First-principles data

compound & system & functional & average tungsten–nitrogen bond length [Å] & shortest intermolecular d(H···H) [Å] & minimum intermolecular C–H distance [Å] & shortest intermolecular d(C···C) [Å] \\
\hline
solid W(C11H19N2)2(NtBu)2 (C11H19N2 has SMILES CC(C)(C)c1cc(C(C)(C)C)[n-]n1) & molecular crystal, space group P21/c, 4 formula units per primitive cell & rev-vdW-DF2 & 2.051 & 2.13 & 2.78 & 3.53 \\